Relaxed structures from a DFT study of Al at the coincidence interface of Ru(0001) with two sheets of graphene

They can include metastable forms and reference structures, such as a clean host or a free molecule. Learned potentials proposed many of the starting structures, and made any amorphous part.

A periodic cell (AlRu95), relaxed in r2SCAN+rVV10:
96
Lattice="10.7872 0 0 -5.3936 9.342 0 0 0 12.7525" pbc="T T T"
Al -0.001 1.556 1.061
Ru 2.714 1.565 1.062
Ru 5.392 1.554 1.062
Ru 8.069 1.565 1.061
Ru -1.367 3.903 1.061
Ru 1.364 3.904 1.062
Ru 4.04 3.889 1.061
Ru 6.743 3.89 1.061
Ru -2.696 6.229 1.061
Ru -0.001 6.223 1.061
Ru 2.692 6.229 1.062
Ru 5.392 6.232 1.062
Ru -4.046 8.543 1.062
Ru 4.042 8.543 1.061
Ru -1.353 8.565 1.061
Ru 1.35 8.565 1.061
Ru 1.349 0.777 3.213
Ru 4.044 0.779 3.189
Ru 6.739 0.779 3.19
Ru 9.434 0.778 3.213
Ru -0.002 3.116 3.212
Ru 2.693 3.114 3.185
Ru 5.391 3.114 3.189
Ru 8.089 3.113 3.184
Ru -1.352 5.45 3.189
Ru 1.348 5.45 3.189
Ru 4.043 5.45 3.189
Ru 6.74 5.45 3.189
Ru -2.699 7.784 3.189
Ru -0.003 7.785 3.186
Ru 2.695 7.784 3.189
Ru 5.391 7.786 3.185
Ru -0.002 1.556 5.303
Ru 2.699 1.558 5.317
Ru 5.392 1.558 5.314
Ru 8.084 1.558 5.317
Ru -1.354 3.894 5.316
Ru 1.35 3.895 5.317
Ru 4.041 3.89 5.311
Ru 6.742 3.89 5.31
Ru -2.7 6.227 5.314
Ru -0.002 6.227 5.311
Ru 2.695 6.227 5.314
Ru 5.391 6.23 5.311
Ru -4.046 8.558 5.317
Ru -1.351 8.563 5.311
Ru 1.346 8.562 5.311
Ru 4.042 8.558 5.316
Ru 1.344 0.779 7.438
Ru 4.045 0.778 7.438
Ru 6.737 0.778 7.438
Ru 9.438 0.779 7.437
Ru -0.002 3.111 7.438
Ru 2.693 3.113 7.438
Ru 5.392 3.115 7.437
Ru 8.089 3.113 7.437
Ru 4.043 5.449 7.438
Ru 6.74 5.449 7.437
Ru -1.352 5.451 7.437
Ru 1.348 5.451 7.438
Ru -2.698 7.783 7.438
Ru -0.003 7.785 7.438
Ru 2.693 7.784 7.437
Ru 5.391 7.786 7.438
Ru -0.002 1.556 9.572
Ru 2.699 1.558 9.557
Ru 5.391 1.557 9.561
Ru 8.084 1.558 9.559
Ru -1.354 3.894 9.559
Ru 1.35 3.894 9.559
Ru 4.041 3.89 9.565
Ru 6.743 3.89 9.565
Ru -2.699 6.227 9.561
Ru -0.002 6.227 9.565
Ru 2.695 6.227 9.561
Ru 5.392 6.23 9.564
Ru -4.046 8.558 9.558
Ru -1.35 8.562 9.565
Ru 1.347 8.562 9.565
Ru 4.042 8.558 9.559
Ru 1.35 0.777 11.661
Ru 4.044 0.779 11.685
Ru 6.739 0.779 11.685
Ru 9.434 0.777 11.662
Ru -0.002 3.116 11.663
Ru 2.693 3.113 11.69
Ru 5.391 3.113 11.686
Ru 8.09 3.113 11.691
Ru -1.351 5.45 11.686
Ru 1.348 5.449 11.685
Ru 4.043 5.45 11.686
Ru 6.74 5.45 11.686
Ru -2.699 7.784 11.685
Ru -0.002 7.785 11.689
Ru 2.696 7.784 11.686
Ru 5.391 7.786 11.69

A periodic cell (AlRu96), relaxed in r2SCAN+rVV10:
97
Lattice="10.7872 0 0 -5.3936 9.342 0 0 0 12.7525" pbc="T T T"
Ru -0.013 1.561 1.069
Ru 2.676 1.56 1.069
Ru 5.363 1.561 1.068
Ru 8.069 1.558 1.086
Ru -1.36 3.899 1.076
Ru 1.33 3.889 1.069
Ru 4.019 3.889 1.068
Ru 6.709 3.899 1.078
Ru -2.72 6.226 1.081
Ru -0.024 6.213 1.077
Ru 2.676 6.216 1.068
Ru 5.374 6.212 1.078
Ru -4.053 8.567 1.078
Ru -1.383 8.566 1.079
Ru 1.324 8.561 1.085
Ru 4.026 8.56 1.085
Ru 1.339 0.773 3.185
Ru 4.01 0.773 3.187
Ru 6.718 0.779 3.179
Ru 9.419 0.779 3.179
Ru -0.02 3.126 3.186
Ru 2.676 3.113 3.183
Ru 5.369 3.127 3.187
Ru 8.067 3.124 3.196
Ru 1.315 5.44 3.187
Ru 4.034 5.44 3.186
Ru -1.374 5.45 3.194
Ru 6.724 5.45 3.196
Ru -2.72 7.779 3.196
Ru -0.031 7.779 3.195
Ru 2.674 7.781 3.178
Ru 5.38 7.779 3.196
Ru 0.028 1.583 5.224
Ru 5.325 1.584 5.227
Ru 2.676 6.17 5.224
Ru 2.675 1.558 5.306
Ru 8.068 1.581 5.275
Ru -1.37 3.896 5.315
Ru 1.329 3.889 5.306
Ru 4.022 3.89 5.307
Ru 6.72 3.896 5.316
Ru -2.718 6.226 5.335
Ru -0.027 6.223 5.314
Ru 5.377 6.224 5.315
Ru 1.304 8.549 5.275
Ru 4.045 8.549 5.275
Ru -4.063 8.559 5.315
Ru -1.375 8.559 5.315
Ru 6.527 0.886 7.244
Ru 9.611 0.892 7.239
Ru 2.67 7.56 7.238
Ru 1.34 0.789 7.443
Ru 4.009 0.788 7.443
Ru -0.005 3.12 7.444
Ru 2.674 3.113 7.446
Ru 5.355 3.12 7.443
Ru 8.068 3.108 7.445
Ru -1.369 5.447 7.444
Ru 1.328 5.43 7.443
Ru 4.02 5.431 7.443
Ru 6.718 5.447 7.445
Ru -2.72 7.786 7.444
Ru -0.018 7.786 7.445
Ru 5.365 7.787 7.446
Al 2.682 9.336 8.508
Ru -0.027 1.553 9.571
Ru 2.675 1.554 9.572
Ru 5.375 1.553 9.572
Ru -1.373 3.908 9.574
Ru 1.325 3.893 9.572
Ru 4.025 3.893 9.572
Ru 6.723 3.908 9.574
Ru -2.718 6.226 9.57
Ru -0.038 6.22 9.573
Ru 2.675 6.233 9.571
Ru 5.388 6.219 9.573
Ru -4.052 8.551 9.573
Ru -1.384 8.551 9.573
Ru 8.068 1.777 9.774
Ru 1.132 8.453 9.773
Ru 4.22 8.451 9.781
Ru 1.33 0.78 11.701
Ru 4.018 0.78 11.702
Ru 6.698 0.791 11.741
Ru 9.438 0.791 11.742
Ru -0.017 3.116 11.702
Ru 2.674 3.114 11.682
Ru 5.366 3.116 11.701
Ru 1.326 5.443 11.701
Ru 4.023 5.443 11.7
Ru 6.722 5.449 11.71
Ru -1.373 5.45 11.71
Ru -2.718 7.781 11.71
Ru 2.674 7.758 11.741
Ru 8.068 3.168 11.791
Ru -0.071 7.757 11.791
Ru 5.421 7.754 11.794

A periodic cell (AlC64Ru90), relaxed in r2SCAN+rVV10 with the first 45 atoms held:
155
Lattice="9.4387 2.3355 0 -6.7419 7.0064 0 -5.3935 1.557 21.6788" pbc="T T T"
C 0.652 2.34 15.32
C -6.762 7.011 15.32
C -4.403 7.597 15.32
C -5.752 7.985 15.275
C -1.706 1.754 15.358
C -3.054 2.145 15.386
C -0.696 2.728 15.373
C 3.01 2.925 15.358
C 1.661 3.314 15.373
C -3.391 3.509 15.397
C 5.372 3.507 15.397
C -4.739 3.899 15.386
C 4.023 3.898 15.386
C -5.076 5.262 15.358
C 3.686 5.261 15.397
C -6.424 5.65 15.373
C -4.065 6.236 15.373
C -8.11 7.398 15.373
C -3.393 8.57 15.373
C -1.033 4.089 15.487
C -2.381 4.481 15.474
C 1.326 4.673 15.488
C 2.339 5.649 15.474
C -2.72 5.847 15.488
C 2.005 7.013 15.487
C -2.046 8.182 15.487
C 0.319 8.764 15.488
C -1.033 9.153 15.474
C -0.021 5.062 15.56
C -0.358 6.428 15.624
C -1.71 6.819 15.56
C 0.657 7.403 15.56
Ru -3.054 1.765 18.671
Ru -7.096 4.091 18.667
Ru -4.411 4.089 18.671
Ru -1.71 4.089 18.667
Ru 1.001 4.087 18.668
Ru 3.694 4.088 18.671
Ru -8.449 6.44 18.668
Ru -5.756 6.429 18.675
Ru -3.065 6.421 18.668
Ru -0.358 6.428 18.653
Ru -7.097 8.766 18.675
Ru -4.402 8.759 18.675
Ru -1.707 8.768 18.667
Ru -0.359 0.203 1.164
Ru -1.708 2.54 1.16
Ru 0.991 2.541 1.161
Ru 3.69 2.541 1.166
Ru 6.383 2.541 1.165
Ru -3.053 4.873 1.159
Ru -0.358 4.875 1.182
Ru 2.339 4.874 1.158
Ru 5.037 4.874 1.159
Ru -4.402 7.211 1.163
Ru -1.704 7.21 1.16
Ru 0.99 7.208 1.159
Ru 3.69 7.208 1.163
Ru 0.994 0.981 3.296
Ru -3.053 3.319 3.306
Ru -0.356 3.319 3.296
Ru 2.339 3.321 3.302
Ru 5.037 3.32 3.299
Ru 7.731 3.316 3.292
Ru -4.404 5.653 3.289
Ru -1.705 5.654 3.295
Ru 0.992 5.654 3.296
Ru 3.692 5.652 3.293
Ru -3.056 7.993 3.293
Ru -0.357 7.989 3.304
Ru 2.342 7.991 3.291
Ru -1.715 2.538 5.419
Ru 1.004 2.539 5.418
Ru 3.68 2.546 5.441
Ru 6.386 2.535 5.439
Ru -3.065 4.867 5.419
Ru -0.356 4.877 5.442
Ru 2.352 4.867 5.419
Ru 5.043 4.879 5.438
Ru -7.101 7.214 5.426
Ru -4.4 7.208 5.428
Ru -1.704 7.222 5.416
Ru 0.99 7.225 5.416
Ru 3.688 7.208 5.431
Ru -0.361 3.317 7.515
Ru -1.713 5.658 7.518
Ru 1.004 5.656 7.517
Ru -5.753 7.989 7.542
Ru -1.706 0.983 7.561
Ru -3.032 3.327 7.571
Ru 2.325 3.322 7.578
Ru 5.035 3.309 7.561
Ru -4.403 5.658 7.559
Ru 3.686 5.659 7.558
Ru -3.051 7.997 7.553
Ru -0.356 7.98 7.58
Ru 2.348 7.984 7.551
Ru -1.717 2.535 9.643
Ru 0.965 2.537 9.632
Ru 3.703 2.528 9.647
Ru -5.728 4.854 9.641
Ru -3.072 4.882 9.623
Al -0.359 4.883 9.579
Ru 2.352 4.853 9.636
Ru 5.036 4.887 9.576
Ru -7.106 7.179 9.592
Ru -4.388 7.249 9.59
Ru -1.705 7.22 9.596
Ru 1.001 7.201 9.592
Ru -0.329 9.554 9.62
C -4.463 2.511 11.799
C -5.479 6.588 11.804
C -6.852 6.975 11.832
C -4.443 7.548 11.824
C -4.806 8.932 11.846
C -1.767 1.743 11.905
C 0.593 2.344 11.935
C 2.951 2.898 11.866
C 5.314 3.465 11.852
C -5.142 5.222 11.86
C 3.604 5.236 11.906
C -9.525 7.734 11.912
C -7.163 8.356 11.867
C -2.443 9.486 11.913
C -3.437 3.488 11.971
C -6.175 4.267 11.974
C 2.583 4.279 11.974
C -3.762 4.845 11.999
C -2.084 3.104 12.086
C -7.855 6.004 12.162
C 1.919 6.985 12.242
C -3.103 7.16 12.156
C -2.1 8.128 12.203
C 0.244 8.723 12.231
C 0.26 3.68 12.336
C -2.764 5.807 12.286
C -1.084 4.059 12.416
C 1.261 4.652 12.357
C -0.761 7.756 12.429
C -1.431 5.417 12.541
C 0.93 6.01 12.503
C -0.42 6.398 12.604
Ru -4.403 2.536 20.717
Ru -1.708 2.541 20.713
Ru -5.753 4.873 20.71
Ru -3.055 4.871 20.712
Ru -0.358 4.874 20.705
Ru 2.34 4.871 20.71
Ru -9.798 7.209 20.712
Ru -7.099 7.206 20.708
Ru -4.405 7.203 20.708
Ru -1.704 7.207 20.706
Ru 0.989 7.207 20.708
Ru -5.75 9.546 20.714
Ru -3.05 9.543 20.714

A periodic cell (AlC64Ru90), relaxed in r2SCAN+rVV10 with the first 45 atoms held:
155
Lattice="9.4387 2.3355 0 -6.7419 7.0064 0 -5.3935 1.557 21.6788" pbc="T T T"
C 0.652 2.34 15.32
C -6.762 7.011 15.32
C -4.403 7.597 15.32
C -5.752 7.985 15.275
C -1.706 1.754 15.358
C -3.054 2.145 15.386
C -0.696 2.728 15.373
C 3.01 2.925 15.358
C 1.661 3.314 15.373
C -3.391 3.509 15.397
C 5.372 3.507 15.397
C -4.739 3.899 15.386
C 4.023 3.898 15.386
C -5.076 5.262 15.358
C 3.686 5.261 15.397
C -6.424 5.65 15.373
C -4.065 6.236 15.373
C -8.11 7.398 15.373
C -3.393 8.57 15.373
C -1.033 4.089 15.487
C -2.381 4.481 15.474
C 1.326 4.673 15.488
C 2.339 5.649 15.474
C -2.72 5.847 15.488
C 2.005 7.013 15.487
C -2.046 8.182 15.487
C 0.319 8.764 15.488
C -1.033 9.153 15.474
C -0.021 5.062 15.56
C -0.358 6.428 15.624
C -1.71 6.819 15.56
C 0.657 7.403 15.56
Ru -3.054 1.765 18.671
Ru -7.096 4.091 18.667
Ru -4.411 4.089 18.671
Ru -1.71 4.089 18.667
Ru 1.001 4.087 18.668
Ru 3.694 4.088 18.671
Ru -8.449 6.44 18.668
Ru -5.756 6.429 18.675
Ru -3.065 6.421 18.668
Ru -0.358 6.428 18.653
Ru -7.097 8.766 18.675
Ru -4.402 8.759 18.675
Ru -1.707 8.768 18.667
Ru -0.35 0.203 1.161
Ru -1.7 2.539 1.156
Ru 1 2.539 1.168
Ru 3.696 2.539 1.163
Ru 6.39 2.539 1.161
Ru -3.046 4.873 1.178
Ru -0.352 4.873 1.159
Ru 2.349 4.873 1.16
Ru 5.044 4.875 1.154
Ru -4.392 7.209 1.16
Ru -1.699 7.208 1.159
Ru 1.001 7.207 1.162
Ru 3.699 7.206 1.159
Ru 1.003 0.985 3.291
Ru -3.041 3.317 3.295
Ru -0.345 3.318 3.298
Ru 2.354 3.318 3.297
Ru 5.047 3.316 3.29
Ru 7.746 3.315 3.29
Ru -4.388 5.652 3.291
Ru -1.692 5.652 3.294
Ru 1.009 5.652 3.291
Ru 3.703 5.651 3.304
Ru -3.041 7.989 3.305
Ru -0.342 7.991 3.287
Ru 2.351 7.986 3.289
Ru -1.677 2.534 5.41
Ru 1.002 2.543 5.437
Ru 3.706 2.535 5.439
Ru 6.402 2.54 5.429
Ru -3.036 4.872 5.438
Ru -0.327 4.866 5.413
Ru 2.368 4.878 5.437
Ru 5.043 4.867 5.419
Ru -7.079 7.207 5.421
Ru -4.382 7.218 5.412
Ru -1.689 7.226 5.414
Ru 1.009 7.207 5.425
Ru 3.699 7.198 5.419
Ru -1.69 0.978 7.54
Ru -3.034 3.309 7.516
Ru -4.38 5.658 7.509
Ru -1.674 5.656 7.511
Ru -5.722 7.995 7.541
Ru 2.368 7.984 7.546
Ru -0.351 3.321 7.562
Ru 2.352 3.314 7.562
Ru 5.063 3.309 7.564
Ru 1.017 5.652 7.561
Ru 3.728 5.664 7.578
Ru -3.033 7.979 7.568
Ru -0.324 7.981 7.555
Ru -1.705 2.515 9.609
Ru 0.997 2.533 9.647
Ru 3.75 2.534 9.616
Ru -5.717 4.873 9.649
Al -3.024 4.882 9.571
Ru -0.335 4.873 9.596
Ru 2.35 4.866 9.599
Ru 5.054 4.886 9.637
Ru -7.061 7.222 9.553
Ru -4.379 7.247 9.613
Ru -1.665 7.205 9.584
Ru 1.062 7.18 9.61
Ru -0.335 9.516 9.629
C 1.717 2.186 11.843
C 2.732 3.164 11.819
C -7.043 7.251 11.755
C -2.999 1.03 11.867
C -0.643 1.629 11.853
C -1.984 2.038 11.93
C 0.371 2.607 11.928
C -4.663 2.793 11.944
C 4.077 2.751 11.858
C 5.091 3.759 11.86
C -6.366 4.534 11.906
C 2.374 4.545 11.856
C 3.408 5.507 11.888
C -8.074 6.272 11.853
C -5.678 6.85 11.912
C 1.688 7.246 11.929
C 0.008 8.998 11.934
C -5.337 5.488 12.049
C -4.662 7.809 11.957
C 0.028 3.965 12.212
C 1.032 4.93 12.173
C -0.991 8.024 12.244
C -2.331 8.403 12.183
C -2.321 3.369 12.315
C -3.664 3.752 12.309
C 0.694 6.287 12.253
C -3.334 7.43 12.278
C -4.008 5.103 12.381
C -0.644 6.674 12.445
C -1.312 4.335 12.457
C -3.004 6.081 12.508
C -1.651 5.697 12.582
Ru -4.4 2.538 20.716
Ru -1.703 2.54 20.715
Ru -5.749 4.87 20.713
Ru -3.051 4.87 20.709
Ru -0.354 4.873 20.704
Ru 2.344 4.87 20.711
Ru -9.791 7.207 20.707
Ru -7.101 7.206 20.707
Ru -4.397 7.205 20.712
Ru -1.701 7.206 20.706
Ru 0.993 7.21 20.702
Ru -5.745 9.545 20.711
Ru -3.048 9.542 20.713

A periodic cell (AlC64Ru90), relaxed in r2SCAN+rVV10 with the first 45 atoms held:
155
Lattice="9.4387 2.3355 0 -6.7419 7.0064 0 -5.3935 1.557 21.6788" pbc="T T T"
C 0.652 2.34 15.32
C -6.762 7.011 15.32
C -4.403 7.597 15.32
C -5.752 7.985 15.275
C -1.706 1.754 15.358
C -3.054 2.145 15.386
C -0.696 2.728 15.373
C 3.01 2.925 15.358
C 1.661 3.314 15.373
C -3.391 3.509 15.397
C 5.372 3.507 15.397
C -4.739 3.899 15.386
C 4.023 3.898 15.386
C -5.076 5.262 15.358
C 3.686 5.261 15.397
C -6.424 5.65 15.373
C -4.065 6.236 15.373
C -8.11 7.398 15.373
C -3.393 8.57 15.373
C -1.033 4.089 15.487
C -2.381 4.481 15.474
C 1.326 4.673 15.488
C 2.339 5.649 15.474
C -2.72 5.847 15.488
C 2.005 7.013 15.487
C -2.046 8.182 15.487
C 0.319 8.764 15.488
C -1.033 9.153 15.474
C -0.021 5.062 15.56
C -0.358 6.428 15.624
C -1.71 6.819 15.56
C 0.657 7.403 15.56
Ru -3.054 1.765 18.671
Ru -7.096 4.091 18.667
Ru -4.411 4.089 18.671
Ru -1.71 4.089 18.667
Ru 1.001 4.087 18.668
Ru 3.694 4.088 18.671
Ru -8.449 6.44 18.668
Ru -5.756 6.429 18.675
Ru -3.065 6.421 18.668
Ru -0.358 6.428 18.653
Ru -7.097 8.766 18.675
Ru -4.402 8.759 18.675
Ru -1.707 8.768 18.667
Ru -0.357 0.202 1.168
Ru -1.709 2.536 1.161
Ru 0.991 2.536 1.167
Ru 3.687 2.54 1.161
Ru 6.384 2.539 1.159
Ru -3.056 4.872 1.159
Ru -0.358 4.872 1.164
Ru 2.34 4.872 1.159
Ru 5.036 4.873 1.173
Ru -4.404 7.208 1.168
Ru -1.706 7.209 1.164
Ru 0.991 7.208 1.164
Ru 3.689 7.207 1.161
Ru 0.991 0.98 3.307
Ru -3.055 3.315 3.296
Ru -0.356 3.314 3.293
Ru 2.34 3.316 3.303
Ru 5.037 3.317 3.296
Ru 7.732 3.316 3.303
Ru 3.688 5.65 3.297
Ru -4.402 5.651 3.304
Ru -1.704 5.654 3.293
Ru 0.988 5.651 3.293
Ru -3.056 7.985 3.293
Ru -0.356 7.984 3.293
Ru 2.339 7.989 3.293
Ru -1.699 2.529 5.419
Ru 0.996 2.543 5.438
Ru 3.677 2.534 5.418
Ru 6.399 2.534 5.418
Ru -3.059 4.886 5.418
Ru -0.361 4.87 5.431
Ru 2.33 4.861 5.418
Ru 5.036 4.872 5.437
Ru -7.108 7.209 5.439
Ru -4.399 7.199 5.439
Ru -1.706 7.212 5.431
Ru 0.995 7.207 5.431
Ru 3.691 7.217 5.418
Ru -3.045 3.321 7.509
Ru 5.038 3.303 7.509
Ru 3.677 5.653 7.509
Ru -5.75 7.985 7.548
Ru -1.714 0.987 7.578
Ru -0.37 3.309 7.56
Ru 2.351 3.318 7.576
Ru -4.404 5.638 7.577
Ru -1.704 5.648 7.573
Ru 0.992 5.653 7.572
Ru -3.052 7.999 7.56
Ru -0.36 7.985 7.573
Ru 2.351 7.977 7.56
Al 5.036 4.87 9.541
Ru 0.954 2.548 9.604
Ru -3.062 4.884 9.617
Ru -0.354 4.869 9.587
Ru 2.33 4.858 9.616
Ru -7.089 7.167 9.609
Ru -4.372 7.232 9.605
Ru -1.708 7.206 9.588
Ru 0.992 7.211 9.585
Ru -0.341 9.543 9.618
Ru -1.73 2.541 9.675
Ru 3.703 2.557 9.674
Ru -5.739 4.845 9.671
C 0.675 2.357 11.839
C -5.399 6.6 11.822
C -6.774 6.987 11.846
C -4.363 7.565 11.84
C -7.089 8.365 11.819
C -4.714 8.948 11.822
C -1.7 1.75 11.921
C 3.041 2.917 11.933
C -5.062 5.235 11.929
C -3.691 4.853 12.046
C -2.014 3.116 12.055
C -3.372 3.493 12.134
C 5.387 3.494 12.142
C -6.085 4.279 12.082
C 2.688 4.295 12.067
C -9.457 7.76 12.051
C -2.361 9.514 12.07
C -4.386 2.522 12.173
C 0.341 3.71 12.168
C 3.705 5.251 12.155
C -7.777 6.021 12.179
C -3.023 7.177 12.163
C -0.999 4.091 12.254
C 1.344 4.678 12.278
C -2.686 5.825 12.263
C 2.002 7.006 12.278
C -2.023 8.146 12.26
C 0.322 8.741 12.277
C -1.346 5.439 12.457
C 1.008 6.031 12.473
C -0.682 7.773 12.466
C -0.34 6.414 12.568
Ru -4.403 2.536 20.715
Ru -1.707 2.538 20.712
Ru -5.753 4.869 20.713
Ru -3.055 4.87 20.712
Ru -0.358 4.876 20.703
Ru 2.34 4.872 20.712
Ru -9.798 7.208 20.712
Ru -7.102 7.207 20.713
Ru -4.403 7.205 20.713
Ru -1.703 7.204 20.703
Ru 0.986 7.205 20.703
Ru -5.75 9.543 20.713
Ru -3.052 9.542 20.712

A periodic cell (AlC64Ru90), relaxed in r2SCAN+rVV10 with the first 45 atoms held:
155
Lattice="9.4387 2.3355 0 -6.7419 7.0064 0 -5.3935 1.557 21.6788" pbc="T T T"
C 0.652 2.34 15.32
C -6.762 7.011 15.32
C -4.403 7.597 15.32
C -5.752 7.985 15.275
C -1.706 1.754 15.358
C -3.054 2.145 15.386
C -0.696 2.728 15.373
C 3.01 2.925 15.358
C 1.661 3.314 15.373
C -3.391 3.509 15.397
C 5.372 3.507 15.397
C -4.739 3.899 15.386
C 4.023 3.898 15.386
C -5.076 5.262 15.358
C 3.686 5.261 15.397
C -6.424 5.65 15.373
C -4.065 6.236 15.373
C -8.11 7.398 15.373
C -3.393 8.57 15.373
C -1.033 4.089 15.487
C -2.381 4.481 15.474
C 1.326 4.673 15.488
C 2.339 5.649 15.474
C -2.72 5.847 15.488
C 2.005 7.013 15.487
C -2.046 8.182 15.487
C 0.319 8.764 15.488
C -1.033 9.153 15.474
C -0.021 5.062 15.56
C -0.358 6.428 15.624
C -1.71 6.819 15.56
C 0.657 7.403 15.56
Ru -3.054 1.765 18.671
Ru -7.096 4.091 18.667
Ru -4.411 4.089 18.671
Ru -1.71 4.089 18.667
Ru 1.001 4.087 18.668
Ru 3.694 4.088 18.671
Ru -8.449 6.44 18.668
Ru -5.756 6.429 18.675
Ru -3.065 6.421 18.668
Ru -0.358 6.428 18.653
Ru -7.097 8.766 18.675
Ru -4.402 8.759 18.675
Ru -1.707 8.768 18.667
Ru -0.352 0.201 1.157
Ru -1.702 2.536 1.177
Ru 0.994 2.535 1.158
Ru 3.694 2.536 1.159
Ru 6.389 2.538 1.156
Ru -3.047 4.87 1.154
Ru -0.354 4.869 1.156
Ru 2.347 4.87 1.159
Ru 5.043 4.87 1.153
Ru -4.395 7.207 1.166
Ru -1.701 7.207 1.163
Ru 0.996 7.205 1.16
Ru 3.694 7.206 1.157
Ru 0.999 0.979 3.296
Ru -3.045 3.312 3.288
Ru -0.349 3.313 3.291
Ru 2.352 3.312 3.287
Ru 5.046 3.313 3.3
Ru 7.742 3.313 3.291
Ru -1.697 5.648 3.3
Ru 3.695 5.646 3.285
Ru -4.395 5.651 3.287
Ru 1.002 5.651 3.285
Ru -3.044 7.985 3.295
Ru -0.35 7.982 3.286
Ru 2.35 7.981 3.288
Ru -1.694 2.533 5.434
Ru 1.015 2.524 5.41
Ru 3.708 2.537 5.431
Ru 6.386 2.528 5.414
Ru -3.04 4.878 5.408
Ru -0.347 4.884 5.409
Ru 2.351 4.864 5.421
Ru 5.039 4.858 5.412
Ru -7.076 7.2 5.407
Ru -4.398 7.208 5.433
Ru -1.692 7.2 5.433
Ru 1.001 7.206 5.422
Ru 3.702 7.2 5.419
Ru -1.695 0.97 7.508
Ru -3.043 3.316 7.506
Ru -0.331 3.311 7.507
Ru 1.015 5.64 7.546
Ru 3.703 5.646 7.545
Ru -4.383 5.652 7.539
Ru 2.349 7.976 7.533
Ru 2.351 3.312 7.552
Ru 5.073 3.319 7.565
Ru -1.692 5.638 7.57
Ru -5.751 7.985 7.561
Ru -3.044 7.974 7.552
Ru -0.339 7.976 7.56
Al -1.689 2.54 9.563
Ru 1.016 2.515 9.614
Ru 3.698 2.533 9.571
Ru 2.392 4.84 9.612
Ru -5.719 4.888 9.562
Ru -3.037 4.891 9.599
Ru -0.331 4.856 9.574
Ru 5.042 4.869 9.617
Ru -7.111 7.182 9.601
Ru -4.391 7.19 9.639
Ru -1.654 7.205 9.617
Ru 1.004 7.165 9.613
Ru -0.347 9.551 9.643
C -5.71 5.052 11.78
C -6.062 6.436 11.821
C 2.692 6.42 11.824
C -2.684 7.972 11.821
C -3.035 9.354 11.798
C 4.737 3.319 11.891
C 4.409 4.679 11.921
C 3.024 5.057 11.881
C -7.405 6.849 11.894
C 1.329 6.807 11.893
C -3.7 6.991 11.865
C -5.047 7.411 11.861
C -1.343 7.564 11.888
C 1.02 8.183 11.856
C -0.329 8.575 11.868
C 2.348 2.739 12.002
C -4.355 4.658 12.027
C -5.405 8.786 12.038
C -0.644 9.943 11.976
C 2.009 4.1 12.095
C -3.347 5.621 12.081
C -4.017 3.301 12.15
C 0.33 5.84 12.23
C -1.01 6.22 12.239
C -2.34 1.559 12.32
C 0.673 4.484 12.345
C -7.74 8.185 12.281
C 0.005 2.15 12.352
C -2.685 2.912 12.43
C -2.015 5.248 12.365
C -0.328 3.507 12.511
C -1.68 3.891 12.537
Ru -4.4 2.535 20.716
Ru -1.704 2.537 20.71
Ru -5.754 4.866 20.708
Ru -3.052 4.869 20.711
Ru -0.355 4.872 20.706
Ru 2.343 4.873 20.706
Ru -9.795 7.209 20.709
Ru -7.1 7.207 20.712
Ru -4.399 7.204 20.71
Ru -1.703 7.204 20.705
Ru 0.994 7.203 20.701
Ru -5.748 9.543 20.708
Ru -3.05 9.54 20.712
